Formula	Case	Method	Remark	Result
SiH3N(CH3)2* on Si-terminated TaSi2(10-12)	-	rev-vdW-DF2	this method missed its lab check; some starts fell apart, so it may be short-lived	E_ads (negative if bound) -1.66 eV; ΔEf [CH4(g)/NH3(g)/SiH4(g)/H2(g) reference] -0.04 eV
clean W(110) vs. a-Si3N4 bearing 4.3 NH2/nm² and 4.3 NH/nm²	initial uptake of Mo(CO)6 after the inhibitor benzotriazole (100 Pa; a layer with a one-molecule gap in each cell wherever it stays), precursor pressure of 10 Pa	transition-state theory on optB88-vdW//r²SCAN+rVV10 (no better than guessing on published processes)	r2SCAN+rVV10 missed its lab check on sticking probabilities; first steps on ideal surfaces, not a film's selectivity; one patch of a glass that a learned potential made; the slab has a lower form; this approach missed its lab check on selectivity; uptake on Si3N4 may be too high; uptake on W(110) may be too high	decadic logarithm of the uptake rate ratio r(W(110))/r(Si3N4) at 150 °C 9.9; decadic logarithm of the uptake rate ratio r(W(110))/r(Si3N4) at 250 °C 8.8; decadic logarithm of the uptake rate ratio r(W(110))/r(Si3N4) at 350 °C 7.9